Computed values

Compound & Symmetry & System & Theory & Remark & Result \\
\hline
Mn$_{6}$NiBi$_{2}$ & P-62m & - & DFT-LDA & doubtful: it relaxed to a cell whose proportions differ from the given one's by over 8% & V/N 15.1 Å3/atom \\
YScTl$_{2}$Se$_{4}$ & P1 & - & r2SCAN meta-GGA & - & V/N 27.7 Å3/atom \\
Nb2Sn3Pb & Fdd2 & - & HSE06 hybrid DFT & - & N(E) within ~0.4 eV of E$_{F}$ 0.419 states/eV per atom \\
YSc$_{2}$Al$_{2}$N$_{5}$ & R3m & - & PET-OMAD-S (machine-learned potential) & - & lowest optical phonon frequency at Γ (imaginary shown as negative) 100.3 cm⁻¹ \\
ilmenite-type magnesium metagermanate & R-3 & +1% strain applied along the [0001] axis & DFT (PBEsol) & - & directional harmonic mean hole mass ⟨1/m$_{h}$*⟩⁻¹ 1.797 m₀; elastic strain energy 0.688 meV atom⁻¹; uniaxial tensile stress (negative in compression) 2.611 GPa \\
MnFe$_{2}$B$_{4}$ & Immm & - & MACE-MPA-0 (machine-learned potential) & - & incompressibility 251 GPa \\
AlO (aluminum monoxide) & Imm2 & - & DFT (PBEsol) & doubtful & electron effective mass m* 0.57 m₀ \\
Na$_{4}$CdAs$_{2}$ & R-3m & biaxial ε$_{∥}$ = +1.2%, (0001) plane & evGW0@r²SCAN & - & computed min. direct gap 1.569 eV \\
Ruddlesden-Popper strontium orthotitanate & I4/mmm & biaxial ε$_{∥}$ = +1.5%, (001) plane & mBJ & doubtful & electron effective mass m* 0.85 m₀ \\
TaW3Ir2 & Cmmm & on the lattice of TaW3Cu2 & optPBE-vdW & - & N(E) within ~0.2 eV of E$_{F}$ 0.677 states/eV per atom \\
H$_{4}$ZnO$_{2}$F$_{2}$ & C2/m & - & r²SCAN+rVV10 & - & computed bandgap 5.17 eV \\
WRu$_{2}$Pt & Amm2 & biaxial ε$_{∥}$ = -1%, (001) plane & r2SCAN meta-GGA & - & longest W bond length in the first coordination shell 2.960 Å; ε$_{⊥}$ (normal to the (001) plane) 1.004 % \\
In$_{4}$Al$_{2}$NAs$_{5}$ & P3m1 & - & r2SCAN meta-GGA & - & a-axis lattice constant 4.087 Å; unit cell dimension c 20.09 Å; density 5.154 g/cc; average nearest-neighbour interatomic distance 2.409 Å; minimum first-shell coordination distance d$_{min}$ of Al 1.859 Å; longest Al bond length in the first coordination shell 2.483 Å \\
TiSe$_{2}$ (titanium diselenide) & R-3m & - & r²SCAN+D3(BJ) & - & N(E) within ~0.2 eV of E$_{F}$ 0.229 states/eV per atom; mean carrier speed at the Fermi energy 3.279 10⁵ m/s \\
ordered Cs$_{2}$CaCl$_{2}$I$_{0.5}$Br$_{1.5}$ & Amm2 & -0.5% strain applied along the [010] axis & DFT-LDA & doubtful & directional harmonic mean hole mass ⟨1/m$_{h}$*⟩⁻¹ 1.711 m₀ \\
HfSc$_{2}$Zn$_{3}$ & P4/mmm & - & PET-OMat-S (machine-learned potential) & - & E$_{f}$ -0.32 eV per atom \\
PN$_{2}$Cl$_{5}$ & P1 & - & r²SCAN+D3(BJ) & doubtful & directional harmonic mean hole mass ⟨1/m$_{h}$*⟩⁻¹ 5.182 m₀ \\
KLiAgAs & R3m & - & MACE-MPA-0 (machine-learned potential) & - & incompressibility 24 GPa \\
K2RuF6 & P-3m1, trigonal & - & GAM & - & V/N 15.6 Å3/atom \\
triclinic tetrathiafulvalene (C$_{6}$H$_{4}$S$_{4}$) & - & pressure: 1 GPa & HSE06+D3(BJ) & - & lowest optical phonon frequency at Γ (imaginary shown as negative) 28.86 cm⁻¹ \\
Ba$_{2}$MnB$_{2}$O$_{6}$ & R-3m & - & DFT (PBEsol) & not the ground state & total magnetic moment per atom 0.45 μB/atom \\
Ga2Al2BAs5 & P1 & P1 order with 53% unlike pairs & GFN1-xTB (tight binding) & doubtful: it includes the strain energy of another functional's geometry & E$_{rel}$ (reference: Cm ordering, 58% unlike pairs) 2.289 meV atom⁻¹ \\
Y$_{2}$Cu$_{2}$O$_{5}$ & P4$_{2}$/m & - & r2SCAN meta-GGA & - & incompressibility 161 GPa \\
MgGeIn2Ga2O8 & Cm & - & SevenNet-0 (machine-learned potential) & doubtful: it relaxed to a cell whose proportions differ from the given one's by over 8%; without LO-TO splitting & highest phonon wavenumber at q = 0 (without LO–TO splitting) 610 cm⁻¹ \\
KNCO & R3m & - & QSGW & - & computed bandgap 8.77 eV \\
V$_{2}$Ir$_{3}$Zn & P4/mmm & pressure: 4.5 GPa & DFT (PBEsol) & - & N(E) within ~0.2 eV of E$_{F}$ 0.876 states/eV per atom \\
CaCu2Sn2 & P4/nmm & - & DFT-LDA & doubtful: it includes the strain energy of another functional's geometry & total energy with respect to the C2/m structure 32.74 meV atom⁻¹ \\
HfTi$_{2}$S$_{2}$Se$_{4}$ & P3m1 & lattice parameters set to HfZr$_{2}$S$_{2}$Se$_{4}$ values & r²SCAN+D3(BJ) & - & incompressibility 21 GPa \\
CaPr2Sc2O7 & I4/mmm & - & DFT (PBEsol) & - & density 5.357 g/cc; average nearest-neighbour interatomic distance 2.132 Å; a-axis lattice constant 3.994 Å; unit cell dimension c 20.36 Å; mean distance d$_{avg}$ of the 12 nearest atoms from the Ca site 2.936 Å \\
Fe$_{3}$Pd$_{4}$Si & I4/mmm & - & HISS & not the ground state; doubtful & N(E) within ~0.4 eV of E$_{F}$ 0.236 states/eV per atom \\
ordered In$_{2.5}$Ga$_{0.5}$NAs$_{2}$ & Cm & biaxial ε$_{∥}$ = -1%, (010) plane & PET-OMAD-S (machine-learned potential) & - & V/N 22.3 Å3/atom \\
TiFe$_{3}$Al$_{2}$ & P4/mmm & - & r²SCAN-L & - & N(E) within ~0.2 eV of E$_{F}$ 0.760 states/eV per atom; near-E$_{F}$ spin polarization -57.34 %; largest on-site spin moment 1.223 Bohr magnetons \\